DFT results

Task: estimate the DD-r²SCANH result for C3BrN (space group P2_1/m) (P = 2 GPa).
Answer: calculated band gap 5.60 eV

Q: What does optB88-vdW give for In2Te (space group Cmcm) (+2% biaxial strain in (100), no Poisson relaxation)?
A: The calculated band gap is 0.00 eV.

Q: What does HSE06 give for PdAuSn (space group F-43m)?
A: The calculated band gap is 0.00 eV.

Task: estimate the PBEsol0 result for NaGdSe2 (space group R-3m) (biaxially strained by -2.4% in the (0001) plane).
Answer: calculated band gap 2.67 eV